monoclinic ZrO2, tungsten substituting for zirconium, charge 0, spin 1, about C1 symmetry, nucleus: Zr with 7 O at 2.05 to 2.28 Å, 3.44 Å from the atom with the most spin | r2SCAN on HSE06 geometries (remark: hardly checked against measurements for such a metal; the isotropic part lacks core polarization; in a test radical the isotropic part was over 25% off the all-electron value) | axial ⁹¹Zr hyperfine coupling b (A∥ = a + 2b) -0.34 MHz